Computed values

With r2SCAN, we obtain for a random substitutional alloy of VₓTi₁₋ₓB₂ (x = 0.75) [P6/mmm] a mixing energy of 7.2 meV/atom, an interaction parameter of 0.115 eV per shared site, a density of 5.01 g/cm³ and a volume above Vegard's law of -0.1 %.
Calculations on a random alloy of La2Cu0.5Pd0.5O4 [I4/mmm] with r2SCAN yield a mixing energy of -6.0 meV/atom, an interaction parameter of -0.167 eV per shared site, a net spin moment of 0.00 μB/atom, a density of 6.89 g/cm³ and a volume above Vegard's law of 0.6 %.